one Cl₂ molecule on free-standing monolayer h-BN with a ten-atom, two-ring pore whose 8 edge atoms are each terminated by one H (the relaxed defect's two sides differ, and one is called the upper, at the transition state for passing through) was studied in r²SCAN+rVV10 (remark: the molecule can also react with the sheet), where its hole widening, mean in-plane move of the nearest H atoms away from the penetrating species equals 0.13 Å and its hole widening, mean in-plane move of the nearest N atoms away from the penetrating species equals 0.07 Å. Within r²SCAN+rVV10, one Ne atom on free-standing monolayer 1H-MoS2 with a vacancy of one Mo and three of its S neighbours (cut from the upper face) (at the transition state for passing through) (remark: the defect has reconstructed, with an atom moved to another site) is found to have a hole widening, mean in-plane move of the nearest S atoms away from the penetrating species of 0.44 Å, a maximum displacement d_max of any atom in the sheet of 1.14 Å, a distortion energy of the sheet of 1.66 eV, a M_tot (spin) of 0.00 Bohr magnetons, a largest antiparallel local magnetic moment (magnitude, within the PAW sphere) of 0.58 Bohr magnetons and a maximum local moment magnitude, PAW-sphere integrated of 0.58 Bohr magnetons. Within r²SCAN+rVV10, O₂/SiO₂ (single molecule on a pristine free-standing hexagonal bilayer) (at the transition state for passing through) is found to have a hole widening, mean in-plane move of the nearest O atoms away from the penetrating species of 0.04 Å and a hole widening, mean in-plane move of the nearest Si atoms away from the penetrating species of 0.02 Å.